DFT results

ordered Ge1.5Si1.5N4 in C2, No. 5, +2.4% biaxial strain in the (010) plane, other dimensions held by PBE+D3(BJ) => electron effective mass 0.31 m_0
ordered Sn0.5Si0.5C4 in P1, No. 1, P1 order with 80% unlike pairs by GFN1-xTB (tight binding) => electron effective mass 0.98 m_0